DFT results

Within PBEsol, orthorhombic dicalcium stannate in Pbam, No. 55 (external pressure of 3 GPa) is found to have a min. optical phonon freq. at Γ (imag. as negative) of 105.9 cm-1, an average ε∞ of 4.006 and an isotropically averaged refractive index n(λ → ∞) of 2.002.
trigonal O6SeSnSr in P312, No. 149 was studied in PBEsol, where its effective mass of electrons equals 0.47 m_e.
tetragonal AsGa2InP2 in I-4m2, No. 119 (external pressure of 1.5 GPa) was studied in PET-MAD-S 1.6 (machine-learned potential), where its atomic volume equals 22.4 Å^3/atom.
Within PBEsol, tetragonal AlC2Ti in P4/mmm, No. 123 (at the lattice parameters of HfAlC2) is found to have a resistivity ρ at 300 K of 38.7 μΩ-cm.